Simulation summary

compound	theory	remark	reaction energy at infinite separation of the adsorbed species [eV]
Ru(10-15) surface reaction cyclo[C(CCH)CCHCHCHCH](ad) → cyclo[C(C)CCHCHCHCH](ad) + CH(ad)	rev-vdW-DF2	not checked against measurements	-0.31
H–Si bond scission of SiH* to H* + Si* over Mo(111)	RPBE//rev-vdW-DF2	not checked against measurements	-0.44